Task: estimate the DFT-PBEsol result for NaBaHgSb (F-43m).
Answer: elastic constant C44 10.79 GPa, Poisson's ratio (Hill average) 0.316, longitudinal speed of sound in a polycrystal 2.662 km/s, transverse speed of sound in a polycrystal 1.381 km/s and elastic Debye temperature 146.5 K